Simulation summary

Crystal	Symmetry	System	Functional	Remark	Result	expt.
SnSi$_{11}$	Cm	-1.5% uniaxial strain along [001]	PBE	-	maximum first-shell bond length around silicon 2.559 angstrom; mean ε$_{trans}$ 0.304 %	-
Ge$_3$Si	P6$_3$mc	-2.4% biaxial strain in the (0001) plane, other dimensions held	PBE	-	calculated band-gap energy 0.15 eV	-
rhombohedral antimony	R$\bar{3}$m	-1.2% biaxial strain in the (0001) plane	PBE	doubtful: the k-mesh, or the interpolation on it, may be too coarse	average DOS within approximately ±0.2 eV of the Fermi level 0.119 states/eV per atom	-
Li3SbS4	I-43m	-	rSCAN	-	electron band mass 1.15 mₑ	-
SnCdS$_2$	R$\bar{3}$m	-	LDA	doubtful: the gap is so narrow that the bands may be crossed or inverted	calculated minimum direct energy gap 0.652 eV	-
iron(II) chromite	Fd$\bar{3}$m	-	LDA	doubtful: it includes the strain energy of another functional's geometry	ΔH$_f$ -1.99 eV/atom	formation enthalpy = -1446 kJ/mol (298 K)
YAl3N4	Pm-3m	-	HSE06	-	calculated band-gap energy 2.80 eV	-
Sc$_2$TaNbO$_8$	P2	-2.4% uniaxial strain along [100]	PBEsol	-	hole effective mass m$_h$* harmonically averaged over directions 1.387 mₑ; strain energy per atom 3.270 meV per atom; applied uniaxial stress (σ > 0 for tension) -3.525 GPa	-
tungsten mononitride	P6$_3$mc	+3% biaxial strain in the (0001) plane, other dimensions held	r2SCAN	-	⟨d$_{NN}$⟩ 2.019 angstrom; smallest first-neighbour distance of tungsten 2.019 angstrom; maximum first-shell bond length around tungsten 2.104 angstrom	-
AgLiTaNbO$_6$	R3	+2% uniaxial strain along [0001], other dimensions held	MACE-MPA-0 (machine-learned potential)	-	strain energy per atom 2.628 meV per atom; applied uniaxial stress (σ > 0 for tension) 3.467 GPa	-
MoReSe4	-	sheet	PW91	doubtful: it includes the strain energy of another functional's geometry	ΔH$_f$ -0.41 eV/atom	-
YAu$_2$	P6/mmm	at 3 GPa	MACE-MPA-0 (machine-learned potential)	-	G$_H$ 17.59 GPa; Young's modulus (Voigt–Reuss–Hill average) 50.08 GPa; elastic tensor component C$_{11}$ 177.8 GPa; elastic tensor component C$_{12}$ 161.6 GPa; elastic tensor component C$_{13}$ 71.04 GPa; elastic tensor component C$_{33}$ 109.3 GPa	-